Computed values

Calculations on a-SiO₂/largely crystalline HfO₂ with a mixed LaO_x–LuO_x layer (75% La, 25% Lu) with r2SCAN (remark: a learned potential made the glass) yield a ΔVt of -0.518 V, a thickness gain of 2.820 Å and an E_form per cation w.r.t. crystalline oxide of -0.370 eV.
Calculations on monolayer MoSSe (Se side down) in contact with Fe (100) with r2SCAN+rVV10 yield an energy per unit area to separate the interface into unrelaxed slabs of 1.108 J/m^2, an interfacial separation d_int of 2.444 Å, a contact work function of 3.842 eV and an E_vac(with sheet) − E_vac(without sheet) of 1.143 eV.
Calculations on the BaTe (100)/AgTaF₆ (001) heterojunction with r2SCAN+rVV10 with HSE06 band edges yield a valence band lineup (BaTe measured from AgTaF₆) of 3.57 eV and a conduction band lineup (BaTe measured from AgTaF₆) of 0.41 eV.
Calculations on the CuAlTe₂ (001)/CdSnAs₂ (100) heterojunction, lattice match 2 with r2SCAN+rVV10 with dielectric-dependent hybrid r2SCAN band edges (remark: not checked against measurements) yield a valence band lineup (CuAlTe₂ measured from CdSnAs₂) of 0.19 eV and a conduction band lineup (CuAlTe₂ measured from CdSnAs₂) of 2.24 eV.
With r2SCAN+rVV10, we obtain for CoSn (101̄0) covered by Ni₃Se₂ (101̄1) a work of separation of 1.73 J/m^2, a shortest nearest-neighbor distance across the interface of 2.31 Å and a contact potential of 0.26 eV.
Calculations on Cu₃Mo/amorphous ZrO₂ with r2SCAN with HSE06 band edges (remark: a learned potential made the glass; doubtful) yield a hole injection barrier of 3.898 eV.
Calculations on YF₃ (010) covered by Cr (100) with r2SCAN+rVV10 (remark: this method failed a lab check: work of separation) yield a work of separation of 0.65 J/m^2.
Calculations on SrWO₄ (101) covered by CaSb₂O₆ (101̄1) with r2SCAN+rVV10 yield a work of separation of 1.21 J/m^2, a shortest nearest-neighbor distance across the interface of 2.05 Å and an interface dipole barrier of 1.50 eV.
Calculations on Pnma PtSi(011) on I41/a BaWO4(101) with r2SCAN+rVV10 with HSE06 band edges (remark: this method failed a lab check: a barrier's change between two metals on one substrate) yield an electron injection barrier of 1.16 eV and a hole injection barrier of 5.05 eV.
Calculations on the SiGe/amorphous Ta₀.₇Zr₀.₃O₂.₃₅ interface with r2SCAN (remark: a learned potential made the glass; this method failed its lab check) yield a mass density of the insulator of 6.533 g/cm^3 and a gate dielectric optical permittivity ε_opt of 4.086.
With r2SCAN+rVV10, we obtain for bilayer MoS2 a normal interface stiffness (K_nn) of 74.6 GPa/nm, a tangential stiffness of 24.4 GPa/nm and an interlayer gap measured between outermost atom centers of 3.122 Å.
Calculations on the Ga₂AsP (112) [zincblende (110)]/Si₃Ge (112) [diamond structure (110)] heterojunction with r2SCAN+rVV10 with HSE06 band edges (remark: not checked against measurements) yield a valence band lineup (Ga₂AsP measured from Si₃Ge) of -0.29 eV and a conduction band lineup (Ga₂AsP measured from Si₃Ge) of 0.64 eV.
With r2SCAN, we obtain for crystalline TiVC₂/amorphous ZrO₂, with 7 O/nm² at the interface (remark: a learned potential made the glass; this method failed its lab check) an effective work function (EWF) of 3.823 eV.
Calculations on monolayer PbI2 on Ti(10-10) with r2SCAN+rVV10 (remark: the sheet didn't stay whole) yield an energy per unit area to separate the interface into unrelaxed slabs of 2.251 J/m^2, an interfacial separation d_int of 2.272 Å, a contact work function of 3.946 eV and an E_vac(with sheet) − E_vac(without sheet) of 0.417 eV.
With r2SCAN+rVV10 with HSE06 band edges, we obtain for the MgMoN₂ (101̄2)/orthorhombic SrZrO₃ (010) heterojunction a valence band lineup (MgMoN₂ measured from SrZrO₃) of 3.35 eV and a conduction band lineup (MgMoN₂ measured from SrZrO₃) of -0.67 eV.
With r2SCAN, we obtain for sulfur replacing silicon at the interface between MoSi₂(001) and Si(110) (1.59×10¹⁴ atoms/cm²) (remark: the contact is strongly strained; an idealized interface; this method failed its lab check) a site energy w.r.t. the main interface site (substitutional, bulk-like Si) of 1.96 eV, a ΔE (main interface site → interstitial site in Si interior) of 1.94 eV, a substitutional impurity energy in the fifth atomic plane of silicon, referenced to the principal interfacial site of 1.79 eV, a solute energy relative to the main interface site (Si site, second atomic layer on the Si side) of 0.53 eV, an energy change on moving the impurity from the main interface site to a substitutional site in the first silicon atomic layer of 0.00 eV and an E(interstitial at interface) − E(main interface site) of 0.11 eV.
With r2SCAN+rVV10, we obtain for GaP (111)B covered by WN (0001) (remark: this method failed a lab check: work of separation) a work of separation of 3.69 J/m^2.
With r2SCAN+rVV10 with HSE06 band edges, we obtain for the Y₂SiO₅ (001)–Pd (111) interface an electron injection barrier of 3.97 eV.
With r2SCAN+rVV10 with HSE06 band edges, we obtain for P63/mmc Ti3SiC2(0001) on P-4m2 AlGaAs2(112) [zincblende (110)] (remark: this method failed a lab check: a barrier's change between two metals on one substrate) an electron injection barrier of 0.72 eV and a hole injection barrier of 1.03 eV.
Calculations on InGaN₂ (110) [wurtzite (10-10)] covered by CaH₂ (100) with r2SCAN+rVV10 yield a work of separation of 1.53 J/m^2, a shortest nearest-neighbor distance across the interface of 1.65 Å and an interface dipole barrier of -1.06 eV.
With r2SCAN+rVV10 with dielectric-dependent hybrid r2SCAN band edges, we obtain for the cubic BN (110)/cubic C (110) heterojunction (remark: this method missed its lab check) a conduction band lineup (BN measured from C) of -0.91 eV.
With r2SCAN+rVV10 with HSE06 band edges, we obtain for Pnma Sb2Se3(101) on P-43m Cu3TaS4(110) a valence band lineup (Sb₂Se₃ measured from Cu₃TaS₄) of -0.29 eV and a conduction band lineup (Sb₂Se₃ measured from Cu₃TaS₄) of -1.79 eV.
With r2SCAN+rVV10 with HSE06 band edges, we obtain for Rb₂ZnCl₄ (001) with a ScSi (010) overlayer (remark: this method failed a lab check: a barrier's change between two metals on one substrate) an electron injection barrier of -0.01 eV and a hole injection barrier of 5.97 eV.
Calculations on the hexagonal CuI (101̄0)/In₂Ge₂O₇ (111) heterojunction with r2SCAN+rVV10 with HSE06 band edges yield a valence band lineup (CuI measured from In₂Ge₂O₇) of 2.95 eV and a conduction band lineup (CuI measured from In₂Ge₂O₇) of 1.67 eV.
Calculations on the KAuO₂ (011)/CrGeTe₃ (0001) heterojunction with r2SCAN+rVV10 with HSE06 band edges yield a valence band lineup (KAuO₂ measured from CrGeTe₃) of -0.99 eV and a conduction band lineup (KAuO₂ measured from CrGeTe₃) of 1.25 eV.
Calculations on LaTaO₄ (100) covered by CuAlS₂ (101) with r2SCAN+rVV10 yield a work of separation of 0.64 J/m^2, a shortest nearest-neighbor distance across the interface of 1.76 Å and an interface dipole barrier of 0.75 eV.
With r2SCAN+rVV10, we obtain for Fm-3m RbBr(100) on F-43m GaP(100) a work of separation of 0.29 J/m^2, a shortest nearest-neighbor distance across the interface of 2.60 Å and an interface dipole barrier of -1.32 eV.
With r2SCAN+rVV10 with HSE06 band edges, we obtain for a bilayer with GeH on top of In2Se3-tet a conduction band lineup (GeH measured from In₂Se₃-tet) of 0.829 eV.
With r2SCAN+rVV10, we obtain for Pm-3m NbIr3(100) on I41/amd NbBO4(110) a shortest nearest-neighbor distance across the interface of 2.00 Å and an interface dipole barrier of -0.34 eV.
With r2SCAN+rVV10, we obtain for the Ti-ended Ti₃AlC₂ (0001)–Ni (111) interface an equilibrium interface separation d_eq of 2.18 Å.
Calculations on RuIn₃ (101) covered by InGaP₂ (100) [zincblende (110)] with r2SCAN+rVV10 yield a work of separation of 1.51 J/m^2, a shortest nearest-neighbor distance across the interface of 2.41 Å and an interface dipole barrier of 0.51 eV.
With r2SCAN+rVV10 with HSE06 band edges, we obtain for the CdAs₂O₆ (101̄2)/BaHCl (001) heterojunction a valence band lineup (CdAs₂O₆ measured from BaHCl) of -2.33 eV and a conduction band lineup (CdAs₂O₆ measured from BaHCl) of -2.54 eV.